Simulation summary

At the r²SCAN+SOC level, the (111) surface of cubic CrIr3 in #221 (t_film = 6.5 Å) (remark: doubtful) shows a work function of 5.15 eV.

According to HSE06 hybrid DFT, rhombohedral Au3TaSeS3 in #160 has a volume of 26.9 Å³/atom.

At the GAM level, monoclinic InGaAl4As6 in #8 shows a hole mass (harmonic mean over directions) of 0.150 m_e.

According to r²SCAN+rVV10, Fe_{Co} in orthorhombic SrCo2Ga3 in #63 (on 1 of 8 sublattice sites) (remark: doubtful: it includes the strain energy of another functional's geometry) has a substitution energy of -0.54 eV.

At the BEEF-vdW level, Pd_{Ir} in tetragonal IrRhNi2 in #119 (on 1 of 9 sublattice sites) shows a density of states within about 0.4 eV of the Fermi level of 1.552 states/eV per atom.

According to HSE06 hybrid DFT, the (101) surface of tetragonal K2MnCl4Br2 in #139 (t_film = 5.7 Å) has an electron affinity of 5.55 eV.

At the r2SCAN meta-GGA level, the (11-20) surface of rhombohedral ordered Zr0.5Ti0.5As in #160 (t_film = 7.3 Å) shows a work function of 4.16 eV.

At the GGA-PBEsol level, rhombohedral SrPd2Al in #166 shows an elastic Debye temperature of 249.2 K.